bare RuAl(110), surface Ru atom (bonded to 6 Al and 4 Ru, and to N of the adsorbate; 0.3 Å above the adsorbate-free surface's top heavy atom) beside intact adsorbed NO, coverage 1.00 per nm² / r²SCAN+rVV10 (remark: at best metastable, as a reacted form is lower) / shortest bond length Ru-Al: 2.61 Å / longest bond length Ru-Al: 2.81 Å / shortest bond length Ru-Ru: 3.01 Å / longest bond length Ru-Ru: 3.17 Å / bond length Ru-N (to the adsorbate): 1.76 Å